DFT results

| Compound | System | Functional | Remark | Reaction energy for Si doping from alpha-cristobalite, expelling monoclinic-phase HfO2 [eV per Si] | Vacuum-level offset of the doped film minus that of the undoped film (dopant-side face relative to the opposite face) [eV] |
|---|---|---|---|---|---|
| unsupported (-111) nanosheet comprising 6 cationic layers of m-HfO2 (P21/c) | bare, doped with 1 Si for Hf per 44 Å² cell, dopants in the outermost cation layer | LDA on r2SCAN+rVV10 geometries | not checked against measurements | 0.935 | 0.70 |